Ti2C [Fd-3m], (100) surface
functional: r²SCAN+rVV10
surface energy σ: 2.29 J m-2

zinc cyanamide (ZnCN₂) [I4̄2d], (110) facet
functional: r2SCAN meta-GGA
ionisation energy: 6.31 eV

Ca₂BiO₂(AsO₄) [Cmc2₁], (110) facet
functional: r2SCAN meta-GGA
surface energy σ: 0.68 J m-2

CaC2O2N2 [R3c]
functional: QSGW
minimum vertical gap Eg,dir in qsGW: 7.37 eV

Ba₂Ta₂O₇ [Cmcm]
functional: an optimally tuned hybrid (PBE-based, with a spin-orbit correction)
theoretical smallest vertical gap minus fundamental gap at the optimally tuned hybrid level: 0.00 eV

Ca26ZnO27 [Fm-3m]
functional: r²SCAN0
volume per atom: 13.5 A^3/atom

cesium hexafluorobismuthate (CsBiF₆) [Fm3̄m]
functional: HSE06 hybrid DFT
theoretical lowest direct bandgap: 5.82 eV
bandgap calculated with spin–orbit coupling (SOC): 5.60 eV

γ-magnesium orthogermanate
functional: r²SCAN+rVV10
conduction-band effective mass: 0.36 m₀

Sr₇Mn₄O₁₃ [P2₁/c]
functional: HSE06 hybrid DFT
theoretical lowest direct bandgap: 3.63 eV

HoSc₁₅In₁₆S₄₈ [P1]
functional: HSE06+D3
volume per atom: 22.5 A^3/atom

B2 RhAl [Pm-3m], (110) surface
functional: r2SCAN meta-GGA
ΔE_H* (r2SCAN): -0.51 eV
ΔE_S* (r2SCAN): -1.607 eV
r²SCAN adsorption energy difference ΔE_H* − ΔE_S*: 1.09 eV

(101̄0)-oriented 2H-gallium(III) arsenide surface
functional: r²SCAN+rVV10
semilocal electron affinity χ = E_vac − EC: 4.00 eV
VBM depth below vacuum (semi-local functional): 5.04 eV
experimental value: GaAs (F-43m): electron affinity = 4.07 eV (p-type), ionisation energy = 5.4 eV

SnWO4 [Pnna]
functional: r²SCAN+rVV10
energy of the next band above the CBM at the same k-point, relative to the CBM: 0.05 eV
smallest energy separation to the next band among states near the valence band maximum: 0.00 eV
effective hole mass mh* along the direction of smallest mass: 1.82 m₀
highest hole effective mass in any crystal direction: 3.74 m₀
magnitude of the exchange splitting of the valence band edge: 0.00 eV
energy separation between the highest and second-highest valence bands at the VBM k-point: 0.21 eV

CoNi₃Ge₈ [Pm3̄m]
functional: RPBE
remark: on (111)
double-layer capacitance (RPBE): 14.7 μF/cm²
PZC (RPBE): -0.36 V

pyrite-type GeN₂
functional: RPA on RPBE's orbitals, for r²SCAN+rVV10's lowest face
RPA surface energy: 2.23 J m-2

V₃GeC₂ [P6₃/mmc], v_C× center, C-rich
functional: r2SCAN meta-GGA
defect formation enthalpy ΔHf: 0.85 eV